Calculated properties

Sr<sub>2</sub>CaMgCu<sub>4</sub>P<sub>4</sub> in No. 12 was studied in LDA (remark: doubtful: it includes the strain energy of another functional's geometry), where its excess enthalpy over a mechanical mixture of P-3m1 SrCaCu<sub>2</sub>P<sub>2</sub> and P-3m1 SrMgCu<sub>2</sub>P<sub>2</sub> equals 16.01 meV/atom.